First-principles data

[DFT (PBEsol)] Pd2SiO4 (space group Fd-3m): crystal density = 6.662 g/cm3, mean nearest-neighbor separation = 1.821 Å, lattice constant a = 8.472 Å, average Pd-site bond length (6 nearest neighbors) = 2.223 Å
[TPSS] Ta2W3MoN6 (space group Amm2): atomic volume = 11 Å3/atom
[GFN1-xTB (tight binding)] Sn5Ge3Si2 (space group Cm) (remark: without LO-TO splitting): maximum zone-center phonon frequency (no LO-TO splitting) = 369 cm^-1
[PET-OMat-S (machine-learned potential)] GeSi7C8 (space group No. 156) (remark: without LO-TO splitting): maximum zone-center phonon frequency (no LO-TO splitting) = 904 cm^-1
[DFT (PBE)] Li2NbSbO6 (space group No. 148): bulk modulus B0 = 144 GPa
[DFT (PBEsol)] Au-In compound Au2In (space group No. 139): enthalpy of formation = -0.2 eV atom⁻¹
[DFT (PBEsol)] fluorite-type platinum dialuminide (space group No. 225): lowest q = 0 optical phonon frequency ν_opt (minus sign if imaginary) = 239.0 cm^-1
[DFT (PBEsol)] Ga4N3P (space group Amm2): crystal density = 5.456 g/cm3, mean nearest-neighbor separation = 2.010 Å, lattice constant a = 3.344 Å, cell length b = 6.747 Å, c-axis length = 9.492 Å, mean distance between the Ga site and its first-shell neighbors = 2.041 Å
[LDA (VWN)] BaMgPt6O8 (barium magnesium platinum oxide) (space group No. 200) (remark: doubtful): N(E) within ~0.4 eV of EF = 0.248 states/eV per atom
[PBE+D3(BJ)] magnesium orthosilicate (space group No. 227), [001]–[110] shear strain: +5.4%: electron effective mass = 0.37 m₀
[DFT (LDA)] ScAlO3 (space group R32), on the lattice of InAlO3: computed band gap Eg = 4.1 eV
[hybrid DFT (HSE06)] PbSrTi2O6 (lead strontium titanium oxide) (space group No. 38): computed lowest direct band-gap energy E_dir = 3.804 eV
[DFT (PBEsol)] KMgP (space group P4/nmm), -3% biaxial strain in the (110) plane: computed band gap Eg = 1.9 eV
[DFT (PBE)] Ta2NbC3 (tantalum niobium carbide) (space group No. 71): N(E) within ~0.2 eV of EF = 0.322 states/eV per atom
[PET-OMat-S (machine-learned potential)] Ga3Al5N3As5 (space group No. 8) (remark: without LO-TO splitting): maximum zone-center phonon frequency (no LO-TO splitting) = 663 cm^-1
[DFT (r2SCAN)] WMo3Se2Te6 (space group No. 156): electron effective mass = 0.78 m₀